Calculated properties

When BaFeSb₂O₆ (space group No. 146) is calculated with MACE-MPA-0 (machine-learned potential), the lowest q = 0 optical phonon frequency ν_opt (minus sign if imaginary) is 49.40 cm^-1.
When BaMg2Si2O7 (space group C2/c) (+4.5% biaxial strain in the (001) plane) is calculated with PET-MAD-S 1.6 (machine-learned potential), the lowest q = 0 optical phonon frequency ν_opt (minus sign if imaginary) is 43.60 cm^-1.
When FrCu3S2 (space group P-3m1) is calculated with PBEsol, the lowest q = 0 optical phonon frequency ν_opt (minus sign if imaginary) is 51.26 cm^-1, the average ε∞ is 5.345 and the long-wavelength refractive index n∞ averaged over polarisation directions is 2.312.
We ran SG4 on Ba₂SrWSe₆ (space group No. 12) and found that its lowest q = 0 optical phonon frequency ν_opt (minus sign if imaginary) is -112.7 cm^-1.
We ran PET-OMAD-S+D3(BJ) (machine-learned potential) on SiHBr₃ (space group No. 173) (4 GPa) and found that its lowest q = 0 optical phonon frequency ν_opt (minus sign if imaginary) is 61.60 cm^-1.
When ordered Cd₀.₄Zn₀.₆S₀.₆Te₀.₄ (space group No. 160) is calculated with MACE-MPA-0 (machine-learned potential), the lowest q = 0 optical phonon frequency ν_opt (minus sign if imaginary) is 26.72 cm^-1.
We ran PET-MAD-S 1.6 (machine-learned potential) on Tl₅HF₄ (space group No. 12) and found that its lowest q = 0 optical phonon frequency ν_opt (minus sign if imaginary) is -64.01 cm^-1.
When ordered NbW₀.₅Mo₀.₅O₄ (space group No. 65) is calculated with SevenNet-0 (machine-learned potential) (remark: doubtful: it relaxed to a cell whose proportions differ from the given one's by over 8%), the lowest q = 0 optical phonon frequency ν_opt (minus sign if imaginary) is -177.0 cm^-1.
When KPbF₃ (space group No. 221) is calculated with SevenNet-l3i5 (machine-learned potential), the lowest q = 0 optical phonon frequency ν_opt (minus sign if imaginary) is -85.98 cm^-1.
When Ca₂Ni₆GaC (space group No. 166) is calculated with MACE-MPA-0 (machine-learned potential), the lowest q = 0 optical phonon frequency ν_opt (minus sign if imaginary) is 81.54 cm^-1.
We ran MACE-MPA-0 (machine-learned potential) on NbMo₆ (space group No. 166) and found that its lowest q = 0 optical phonon frequency ν_opt (minus sign if imaginary) is 162.6 cm^-1.
When NaH₆PO₆ (space group No. 19) (2.5 GPa) is calculated with r2SCAN, the lowest q = 0 optical phonon frequency ν_opt (minus sign if imaginary) is 69.48 cm^-1, the average ε∞ is 2.253 and the long-wavelength refractive index n∞ averaged over polarisation directions is 1.501. Measurements on NaH6PO6 (P212121) at ambient pressure find a refractive index of 1.4629 (at 589 nm).